According to DFT-HSE06, Rh2ZnAl in Fm-3m (+2% uniaxial strain along [001], other dimensions held) has an electronic DOS in a window of about ±0.2 eV centered on the Fermi energy of 0.222 states/eV per atom, an average electron speed at the Fermi level of 9.898 10⁵ m/s, an energy relative to the unstrained structure of 5.140 meV atom⁻¹ and a uniaxial tensile stress (negative in compression) of 6.064 GPa.

According to rSCAN, Ni2PtPdGe2 in P4mm, tetragonal has an electronic DOS in a window of about ±0.2 eV centered on the Fermi energy of 0.182 states/eV per atom.

According to DFT-PBEsol, CdPd in Pm-3m, cubic has an electronic DOS in a window of about ±0.2 eV centered on the Fermi energy of 0.400 states/eV per atom.

According to DFT-HSE06, ZnY2Si in Amm2, orthorhombic has an electronic DOS in a window of about ±0.2 eV centered on the Fermi energy of 0.685 states/eV per atom and an average electron speed at the Fermi level of 2.842 10⁵ m/s.

At the rev-vdW-DF2 level, GaRu3NbTi in Amm2, orthorhombic (uniaxially strained by -3% along [001]) shows an electronic DOS in a window of about ±0.2 eV centered on the Fermi energy of 0.227 states/eV per atom.

At the OFR2 level, Pt3Se4Te2 in P3m1, trigonal (uniaxially strained by -0.8% along [11-20]) shows an electronic DOS in a window of about ±0.2 eV centered on the Fermi energy of 0.304 states/eV per atom.

At the DFT-PBEsol level, Nb2Pt in I4/mcm (at 3 GPa) shows an electronic DOS in a window of about ±0.2 eV centered on the Fermi energy of 0.948 states/eV per atom.

At the vdW-DF2 level, Ti2Nb2CN2 in Imm2, orthorhombic shows an electronic DOS in a window of about ±0.2 eV centered on the Fermi energy of 0.539 states/eV per atom.

At the HISS level, MgAu3B in Amm2 (on the lattice of MgRh3B) shows an electronic DOS in a window of about ±0.2 eV centered on the Fermi energy of 0.359 states/eV per atom.

According to DFT-HSE06, Cr3N2 in R-3m (-2.4% uniaxial strain along [1-100]) has an electronic DOS in a window of about ±0.2 eV centered on the Fermi energy of 0.433 states/eV per atom, an energy relative to the unstrained structure of 8.534 meV atom⁻¹ and a uniaxial tensile stress (negative in compression) of -13.81 GPa.

At the DFT-PBEsol level, AlTi7 in P4/mmm, tetragonal (remark: doubtful: the average over energy may be far from the value at the Fermi level itself, and can even change the other way) shows an electronic DOS in a window of about ±0.2 eV centered on the Fermi energy of 1.307 states/eV per atom.

According to rVV10, MoHfS3Te in P3m1, trigonal (external pressure of 3 GPa) has an electronic DOS in a window of about ±0.2 eV centered on the Fermi energy of 0.669 states/eV per atom.